Within PET-OMat-S+D3(BJ) (machine-learned potential), K2Ag2SeTe (P4mm) (+2.4% uniaxial strain along [001]) is found to have an atomic volume of 27.4 Å^3/atom.

Within LDA, orthorhombic Ta2O5 (#65) is found to have a relative energy vs. the I4/mmm polymorph of -232.0 meV per atom.

trigonal AlInSc2N4 (#156) was studied in PBE0, where its theoretical lowest direct band-gap energy E_dir equals 3.525 eV.

tetragonal TiZrPb2O6 (#99) (-3% strain applied along the [110] axis) was studied in PBEsol, where its elastic strain energy equals 6.368 meV per atom and its uniaxial tensile stress (negative in compression) equals -4.864 GPa.